Calculated properties

Al₂PSb(11-20) surface [P3m1, trigonal], 8.2 Å film
functional: PBEsol
ionisation energy: 5.16 eV

LaTaO₄ (lanthanum tantalate) [C2/c, monoclinic], (010) slab, 17.1 Å film
functional: r2SCAN
ionisation energy: 7.14 eV

InBAlAs₃(100) surface [Imm2, orthorhombic], 3.8 Å film
functional: PBEsol
ionisation energy: 4.50 eV

ZnTiO₂Cl₂ [Pmm2, orthorhombic], 2D form, 1 layer
functional: LDA+U
remark: doubtful
ionisation energy: 7.19 eV

I-Cu2WS4 [I-42m], sheet, 2 layers
functional: r2SCAN+rVV10
ionisation energy: 5.89 eV

ScTaO₄ (scandium tantalate) [I4₁md, tetragonal], (110) slab, 4.8 Å film
functional: PBE
ionisation energy: 7.98 eV

moganite (silica), (001) slab, 10.3 Å film
functional: PBE0@PBE
ionisation energy: 8.46 eV
measured: SiO2 (amorphous): ionisation energy = 9.4 eV

SnGeO₄(010) surface [Cmmm, orthorhombic], 6.6 Å film
functional: LDA
ionisation energy: 8.02 eV

PbSnSe₂, 2D form
functional: PW91
remark: doubtful
ionisation energy: 3.94 eV

PbGe₃(11-20) surface [P3m1, trigonal], 4.2 Å film
functional: PBE
ionisation energy: 4.57 eV

Mo₂SeTe₃ [P2₁/m, monoclinic], 2D form, 1 layer
functional: rev-vdW-DF2
remark: doubtful
ionisation energy: 5.34 eV

In₃Ga₃Se₄Te₂ [Cm, monoclinic], 2D form, 1 layer
functional: PBE+D3(BJ)
remark: doubtful
ionisation energy: 5.69 eV